First-principles data

compound, space group, system, theory, remark, result
cubic BaTiO3, Pm-3m, uniaxially strained by +0.5% along [110], PW91+U, -, mh* (harmonic average over directions) 1.148 m₀; energy difference ΔE with respect to the unstrained lattice 0.189 meV per atom; tension-positive uniaxial stress 1.330 GPa
monoclinic MgZn7Se8, Pm, -, DFT-PBE, -, mh* (harmonic average over directions) 0.290 m₀
orthorhombic Mo3WTe8, Imm2, "+2% equibiaxial strain in (010), other strain components zero", rev-vdW-DF2, -, mh* (harmonic average over directions) 1.314 m₀; ⟨σ∥⟩ (tension positive) 2.898 GPa
perovskite GdScO3, -, uniaxially strained by +1.5% along [100], DFT-PBE, -, mh* (harmonic average over directions) 1.016 m₀; highest spin moment of any atom 6.776 Bohr magnetons; energy difference ΔE with respect to the unstrained lattice 1.923 meV per atom; tension-positive uniaxial stress 3.425 GPa
WMo4S10, Cm, "+3% biaxial strain in the (100) plane, other dimensions held", GFN1-xTB (tight binding), -, mh* (harmonic average over directions) 0.946 m₀; energy difference ΔE with respect to the unstrained lattice 15.31 meV per atom; ⟨σ∥⟩ (tension positive) 4.402 GPa
monoclinic Sn2OH2, C2/m, -, PBE+D2, -, mh* (harmonic average over directions) 0.297 m₀
GeSi2N4, R3m, -, GFN1-xTB (tight binding), doubtful, mh* (harmonic average over directions) 3.009 m₀
tetragonal NaAlTe2, I4/mcm, "-1.5% equibiaxial strain in (001), other strain components zero", DFT-PBEsol, doubtful, mh* (harmonic average over directions) 0.456 m₀
cubic Ca6BiSbN2, Fm-3m, -, DFT (r2SCAN), -, mh* (harmonic average over directions) 0.187 m₀
rhombohedral PI3, R-3, -, PBEsol+D3(BJ), -, mh* (harmonic average over directions) 9.106 m₀
Pb2SbBr, P3m1, -0.75% biaxial strain in the (0001) plane, GLLB-SC, -, mh* (harmonic average over directions) 0.774 m₀
tetragonal Cu2ZnHfSe4, I-42m, -, DFT (r2SCAN), doubtful, mh* (harmonic average over directions) 1.574 m₀
GaSc5N6, Amm2, -0.5% biaxial strain in the (001) plane, DFT (r2SCAN), -, mh* (harmonic average over directions) 0.387 m₀; energy difference ΔE with respect to the unstrained lattice 0.657 meV per atom; ⟨σ∥⟩ (tension positive) -1.308 GPa
beta-NaS, -, +3% isotropic strain within the (11-20) plane, DFT-PBE, doubtful, mh* (harmonic average over directions) 0.915 m₀
monoclinic GeHf3O8, C2, +3.38% [001]/[010] shear strain, DFT-PBEsol, doubtful, mh* (harmonic average over directions) 2.032 m₀
orthorhombic Li3AsO4, Pmn21, "ε = +2.4% along [001], all other strain components zero", DFT (LDA), -, mh* (harmonic average over directions) 2.946 m₀